Calculated properties

Formula; Symmetry; System; Method; Remark; Isotropic ¹⁷⁷Hf hyperfine coupling a [MHz]; Axial ¹⁷⁷Hf hyperfine coupling b (A∥ = a + 2b) [MHz]
HfO2; Pca2_1, No. 29; Si-Si pair (Si_{Hf}–Si_{Hf}), charge +1, spin 1/2, about C1 symmetry, nucleus: Hf with 7 O at 2.04 to 2.32 Å, 2.32 Å from the atom with the most spin; HSE06 hybrid DFT; "a lower, rearranged state exists; the electron may be partly the host's own; the isotropic part lacks core polarization"; -10.6; -0.51